DFT results

crystal; symmetry; functional; κph at room temperature along the most thermally conductive direction, from the BTE at the HSE06 level [W/m-K]
corundum-type Mg4Ta2O9; P-3c1; HSE; 7.84